Simulation summary

Formula & Symmetry & Case & Functional & Result \\
\hline
ordered Sc$_{1.5}$Al$_{0.5}$N & P6$_{3}$/mmc & (10$\bar{1}$0) face, terminated by 0.5 Al (out of ScAl), with Sc (out of ScN), N (out of ScN), ScAl$_{0.5}$ (out of ScAl) and ScN beneath & r²SCAN & outer atoms move out from slab middle (Al) -0.43 Å \\
double perovskite Sr$_{2}$CaMoO$_{6}$ & - & (001) face, O-terminated, with 2 Sr beneath, from the bulk band edges & r²SCAN & electron affinity 2.0 eV \\